Calculated properties

Formula, Case, Method, Remark, BE(Cu 2p3/2) relative to the Fermi edge with single-line experimental calibration [eV], EB(Cu 2p3/2) − EB(substrate Cu 2p3/2) [eV], Initial-state Cu 2p3/2 chemical shift referenced to the substrate signal [eV], Final-state contribution to the Cu 2p3/2 core-level shift relative to the substrate peak [eV]
bare Cu(111), "surface Cu atom (bonded to 9 Cu, and to O of the adsorbate; 0.1 Å above the adsorbate-free surface's top heavy atom; one of 2 alike) beside intact adsorbed Al(OMe)3, coverage 1.14 per nm²", r2SCAN ΔSCF on r2SCAN+rVV10 geometries, "its lab check passed, but had no case like this", 932.45, -0.36, -0.30, -0.06